{"compound": "(Mo_S–V_S) pair, both in one S plane, in free-standing trigonal-prismatic (2H) monolayer MoS2", "method": "dielectric-dependent range-separated hybrid r²SCAN", "remark": "such values missed their lab check", "(+/0) thermodynamic transition level above the valence band edge [eV]": 0.79, "(+/0) thermodynamic transition level below the conduction band edge [eV]": 1.96, "absolute (+1/0) transition level (vacuum level = 0) [eV]": -5.87, "(0/-) thermodynamic transition level above the valence band edge [eV]": 1.96, "(0/-) thermodynamic transition level below the conduction band edge [eV]": 0.79, "absolute (0/-1) transition level (vacuum level = 0) [eV]": -4.70}
{"compound": "HfO2", "space_group": "Pca21", "system": "Sc on Hf's site", "method": "r²SCAN with HSE06 band edges + a polaron self-interaction correction", "remark": "less sure for a partly filled d or f shell; a charge may not be stable; the host's gap may be too narrow; this method missed its lab check", "(+/0) thermodynamic transition level above the valence band edge [eV]": 0.74, "(+/0) thermodynamic transition level below the conduction band edge [eV]": 5.34, "(0/-) thermodynamic transition level above the valence band edge [eV]": 0.89, "(0/-) thermodynamic transition level below the conduction band edge [eV]": 5.19}
{"compound": "theta-Al2O3", "space_group": "C2/m", "system": "vacancy of Al next to a vacancy of O, in its lowest form at each charge", "method": "HSE06", "remark": "not checked against measurements", "(+/0) thermodynamic transition level above the valence band edge [eV]": 0.84, "∂(ε(+1/0) − E_VBM)/∂P [meV/GPa]": -15, "pressure dependence of the (+1/0) level depth below EC, d(EC − ET)/dP [meV/GPa]": 61}
{"compound": "α-silicon nitride", "system": "As atom occupying a N lattice site (As_N), on the 6c site with 3 Si neighbours at a mean 1.73 Å", "method": "HSE06", "remark": "the host's gap may be too narrow", "(2+/+) thermodynamic transition level above the valence band edge [eV]": 0.97, "(2+/+) thermodynamic transition level below the conduction band edge [eV]": 5.16, "(+/0) thermodynamic transition level above the valence band edge [eV]": 1.22, "(+/0) thermodynamic transition level below the conduction band edge [eV]": 4.91, "(0/2-) thermodynamic transition level above the valence band edge [eV]": 4.90, "(0/2-) thermodynamic transition level below the conduction band edge [eV]": 1.23}
{"compound": "α-quartz silica", "system": "F interstitial next to the H interstitial (F_i–H_i), net spin 1 μB at charge +1 and 0 μB at charge 0, in a metastable form at charge 0", "method": "DD-r²SCAN", "(+/0) thermodynamic transition level above the valence band edge [eV]": 2.20, "(+/0) thermodynamic transition level below the conduction band edge [eV]": 8.38}
{"compound": "gallium nitride", "system": "Si atom occupying a Ga lattice site next to the H interstitial (Si_Ga–H_i), in its lowest form at each charge", "method": "DD-r²SCAN", "remark": "the pair may not be bound; not checked against measurements", "(2+/0) thermodynamic transition level above the valence band edge [eV]": 2.52, "∂(ε(+2/0) − E_VBM)/∂P [meV/GPa]": -16, "pressure dependence of the (+2/0) level depth below EC, d(EC − ET)/dP [meV/GPa]": 54}
{"compound": "InGaZnO4", "space_group": "P2/m", "system": "Li on Zn's site next to Zn on Ga's site, with its cations ordered, in its lowest form at each charge", "method": "r2SCAN", "remark": "one charge would lose its carrier to a band; not checked against measurements", "(0/-) thermodynamic transition level above the valence band edge [eV]": -0.42, "∂(ε(0/-1) − E_VBM)/∂P [meV/GPa]": -31, "pressure dependence of the (0/-1) level depth below EC, d(EC − ET)/dP [meV/GPa]": 51}
{"compound": "h-boron nitride", "system": "Br atom occupying a N lattice site (Br_N)", "method": "G0W0 from r²SCAN + r²SCAN+rVV10 relaxation energies", "remark": "the host's gap may be too narrow; not converged with the cell's size; not checked against measurements", "(+/0) thermodynamic transition level above the valence band edge [eV]": 2.41, "(0/2-) thermodynamic transition level above the valence band edge [eV]": 5.22}
{"compound": "4H-silicon carbide", "system": "Rh atom occupying a Si lattice site (Rh_Si), on the 2b site with 4 C neighbours at a mean 1.89 Å", "method": "DD-RSH-CAM", "remark": "less sure for a partly filled d or f shell", "(+/0) thermodynamic transition level above the valence band edge [eV]": 1.72, "(+/0) thermodynamic transition level below the conduction band edge [eV]": 1.62, "(0/-) thermodynamic transition level above the valence band edge [eV]": 2.25, "(0/-) thermodynamic transition level below the conduction band edge [eV]": 1.09, "(-/2-) thermodynamic transition level above the valence band edge [eV]": 2.72, "(-/2-) thermodynamic transition level below the conduction band edge [eV]": 0.62}
{"compound": "silicon", "system": "substitutional Pt atom (Pt_Si), net spin 1 μB at charge +1 and 0 μB at charge 0", "experimental value": "Si (Fd-3m): defect level above the valence band 0.32 eV (for Pt, donor, deep), defect level below the conduction band 0.85 eV (for Pt, donor level, substitutional)", "method": "r2SCAN", "remark": "the spin is unsure; this method missed its lab check", "(+/0) thermodynamic transition level above the valence band edge [eV]": 0.21, "(+/0) thermodynamic transition level below the conduction band edge [eV]": 0.56}
{"compound": "ZrO2", "space_group": "P42/nmc", "system": "As on Zr's site", "method": "HSE06", "remark": "the host's gap may be too narrow; this method missed its lab check", "(+/-) thermodynamic transition level above the valence band edge [eV]": 3.42, "(+/-) thermodynamic transition level below the conduction band edge [eV]": 2.32}
{"compound": "free-standing ML InSe containing one (CH)_Se center", "method": "r²SCAN+rVV10 with spin–orbit coupling", "remark": "such values missed their lab check", "(+/0) thermodynamic transition level above the valence band edge [eV]": 0.04, "(+/0) thermodynamic transition level below the conduction band edge [eV]": 2.01, "absolute (+1/0) transition level (vacuum level = 0) [eV]": -6.20, "(0/-) thermodynamic transition level above the valence band edge [eV]": 0.58, "(0/-) thermodynamic transition level below the conduction band edge [eV]": 1.47, "absolute (0/-1) transition level (vacuum level = 0) [eV]": -5.66}
{"compound": "aluminum nitride", "system": "N antisite on the Al site (N_Al), in its lowest form at each charge", "method": "HSE06", "remark": "not checked against measurements", "(+/0) thermodynamic transition level above the valence band edge [eV]": 2.22, "∂(ε(+1/0) − E_VBM)/∂P [meV/GPa]": -1, "pressure dependence of the (+1/0) level depth below EC, d(EC − ET)/dP [meV/GPa]": 45}
{"compound": "Ta on W's site beside O on Se's site in free-standing monolayer 2H-WSe2", "method": "HSE06", "remark": "such values missed their lab check", "(0/-) thermodynamic transition level above the valence band edge [eV]": 0.60, "(0/-) thermodynamic transition level below the conduction band edge [eV]": 1.48, "absolute (0/-1) transition level (vacuum level = 0) [eV]": -4.88}
{"compound": "wurtzite beryllium oxide", "system": "F atom occupying an O lattice site (F_O)", "method": "DD-RSH-CAM", "remark": "the carriers may be the host's own; the host's gap may be too wide; this method missed its lab check", "(+/-) thermodynamic transition level above the valence band edge [eV]": 9.25, "(+/-) thermodynamic transition level below the conduction band edge [eV]": 2.43}
{"compound": "vacancy of Pt beside a vacancy of Se in free-standing monolayer 1T-PtSe2", "method": "HSE06", "remark": "such values missed their lab check", "(+/0) thermodynamic transition level above the valence band edge [eV]": 0.33, "(+/0) thermodynamic transition level below the conduction band edge [eV]": 1.65, "absolute (+1/0) transition level (vacuum level = 0) [eV]": -5.81, "(0/-) thermodynamic transition level above the valence band edge [eV]": 1.54, "(0/-) thermodynamic transition level below the conduction band edge [eV]": 0.44, "absolute (0/-1) transition level (vacuum level = 0) [eV]": -4.59}
{"compound": "HfZrO4", "space_group": "Pc", "system": "F on O's site next to N on O's site, an ordered alloy, in its lowest form at each charge", "method": "HSE06", "remark": "its two charges lie on unlike sites or axes; not checked against measurements", "(2+/0) thermodynamic transition level above the valence band edge [eV]": 1.76, "∂(ε(+2/0) − E_VBM)/∂P [meV/GPa]": -11, "pressure dependence of the (+2/0) level depth below EC, d(EC − ET)/dP [meV/GPa]": 22}
{"compound": "gallium arsenide", "system": "Ir atom occupying a Ga lattice site (Ir_Ga)", "method": "G0W0 from r²SCAN + r²SCAN relaxation energies", "remark": "spin-orbit coupling matters here, and is left out; less sure for a partly filled d or f shell; not converged with the cell's size; not checked against measurements", "(+/0) thermodynamic transition level above the valence band edge [eV]": 0.65, "(0/-) thermodynamic transition level above the valence band edge [eV]": 1.06}
{"compound": "B-tantalum pentoxide", "system": "Br atom occupying an O lattice site (Br_O), on the 4e site with 2 Ta neighbours at a mean 1.91 Å", "method": "DD-RSH-CAM", "remark": "this method missed its lab check", "(3+/+) thermodynamic transition level above the valence band edge [eV]": 1.65, "(3+/+) thermodynamic transition level below the conduction band edge [eV]": 4.00, "(+/0) thermodynamic transition level above the valence band edge [eV]": 5.15, "(+/0) thermodynamic transition level below the conduction band edge [eV]": 0.50}